crystal	space group	case	lab value	functional	remark	surface energy per unit area [J m⁻²]
Mg2Pd3Au	P4/mmm	(110) face	-	r2SCAN meta-GGA	-	1.1
Sc3Cu2Ga	P-3m1	(01-14) face	-	r2SCAN meta-GGA	-	1.4
rubidium tetrafluoroaluminate	P-62m	(20-21) face	-	r2SCAN+rVV10	-	0.6
pyrochlore calcium pyrotantalate	-	(211) face	-	r2SCAN meta-GGA	-	1.9
Cu6CdFe2Sn3S12	I-4	(112) face	-	r2SCAN meta-GGA	perhaps lowered by a distortion	0.5
CaLaMgTaO6	P2_1	(11-1) face	-	r2SCAN meta-GGA	-	1.5
Mg2InN	P6_3/mmc	(0001) face	-	r2SCAN meta-GGA	-	0.7
ternary skutterudite Ge3Ir2S3	-	(10-11) face	-	r2SCAN meta-GGA	may be polar	1.1
CuBe2GaTe4	I-42m	(110) face	-	r2SCAN+rVV10	-	0.5
Ca4Bi2O	I4/mmm	(001) face	-	r2SCAN meta-GGA	-	0.4
KSnO2	P21/c	(001) surface	-	r2SCAN+rVV10	-	0.3
Mg2CdS3	Cmc2_1	(110) face	-	r2SCAN+rVV10	-	0.7
ScHf6N	C2/c	(001) face	-	r2SCAN meta-GGA	-	1.9
CuInAl4S8	R3m	(01-12) face	-	r2SCAN meta-GGA	-	0.4
CaYCo4	F-43m	(311) face	-	r2SCAN meta-GGA	-	1.3
MnCoP	Pnma	(101) surface	-	r2SCAN meta-GGA	-	1.8
BeSiP2	I-42d	(100) surface	-	r2SCAN meta-GGA	-	1.4
Sr2Rh12Sn7	P-6	(11-20) face	-	r2SCAN meta-GGA	-	1.4
Ga2Si2O7	C2/c	(100) face	-	r2SCAN+rVV10	-	1.1
Ga8As7P	F-43m	(311) face	-	r2SCAN meta-GGA	-	0.9
strontium orthogermanate	P-3m1	(11-20) face	-	r2SCAN meta-GGA	-	0.8
AsIO5	Cc	(010) surface	-	r2SCAN meta-GGA	-	0.5
NdPd2Sn2	P4/nmm	(104) face	-	r2SCAN meta-GGA	-	1.1
MgZn4Te5	I-4	(100) face	-	r2SCAN+rVV10	-	0.5
Ba2BiInS5	Cmc2_1	(112) face	-	r2SCAN meta-GGA	-	0.6
LuMn4Al8	I4/mmm	(001) face	-	r2SCAN meta-GGA	-	1.8
beta-B2O3	Cmc21	(310) surface	B2O3 (phase not stated): mean surface energy = 0.096 J/m² (solid)	r2SCAN meta-GGA	-	0.8
Sb3SiSe6	R3	(01-12) face	-	r2SCAN+rVV10	perhaps lowered by a distortion	0.2
potassium hexachlororuthenate(IV)	C2/m	(31-1) face	-	r2SCAN meta-GGA	perhaps lowered by a distortion	0.1
Dy2ZnS4	Pnma	(101) face	-	r2SCAN+rVV10	-	0.8
Ti2TaC	C2/m	(201) face	-	r2SCAN meta-GGA	perhaps lowered by a distortion	2.1
MgTiIn2	P4/mmm	(100) face	-	DFT (PBEsol)	-	1.1